rVV10 gives WMoO6 (Pmc21) (+1% uniaxial strain along [010], other dimensions held) an average distance from each atom to its closest neighbor of 1.790 Å, a smallest first-neighbour distance of molybdenum of 1.686 Å and a maximum distance from Mo to its first-shell neighbors of 2.172 Å. DFT-PBEsol gives rhombohedral perovskite LaCuO3 an E_f of -2.06 eV/atom. GFN1-xTB (tight binding) gives Ga3AlP2As2 (#8) (+0.75% uniaxial strain along [001]) a strain energy per atom of 0.327 meV atom⁻¹ and a uniaxial stress (tension positive) of 0.630 GPa. rSCAN gives NbWMo2 (#225) a volume per atom of 16.1 Å3/atom. EAM (force field) gives PdAu4 (#12) (+3% biaxial strain in the (010) plane) a strain energy per atom of 16.41 meV atom⁻¹ and a mean in-plane stress (negative in compression) of 5.215 GPa. DFT-PBE predicts that CoCuAl2 (P4/mmm) (remark: doubtful: it includes the strain energy of another functional's geometry) has an E_f of -0.39 eV/atom. WC predicts that Pb2HfTiO6 (P4/mmm) has a m_h* (harmonic average over directions) of 0.433 m_e. DFT-PBE gives MgTiCo6C2 (#123) (-1% uniaxial strain along [100]) (remark: doubtful: the average over energy may be far from the value at the Fermi level itself, and can even change the other way) a near-Fermi-level density of states (DOS, window half-width ≈ 0.2 eV) of 0.444 states/eV per atom. DFT-PBEsol gives W3MoGeSi7 (Imm2) (+1.2% biaxial strain in the (001) plane) a volume per atom of 13.9 Å3/atom. WC predicts that YSc3AlN5 (#8) has a calculated minimum direct band gap of 0.837 eV. DFT-PBE predicts that TaMoN2 (#25) has a volume per atom of 10.6 Å3/atom. DFT-PBEsol predicts that LaYAl2O6 (P4/mmm) has an E_f of -3.39 eV/atom.